First-principles data

## threefold-coordinated Ga atom with one dangling bond and three N neighbours, near the interface between Si3N4 and the polar faces of GaN, 0.6 Å into the GaN from interface 1, the Ga face, (0001), of GaN against Si3N4, total charge 0, reaction: Ga• + H2 → Ga-H + H
HISS results
remark: one path at one site in one model; an end point may not be fully relaxed; not checked against measurements
reaction energy from separated reactants to separated products: 0.95 eV

## N DB with two Si back bonds near the Si2N2O/(001) Si interface, 4.7 Å into the amorphous Si2N2O from interface 2, total charge 0, reaction: N• + H2 → N-H + H
HISS results
remark: one path at one site in one model; not checked against measurements
reaction energy from separated reactants to separated products: -0.67 eV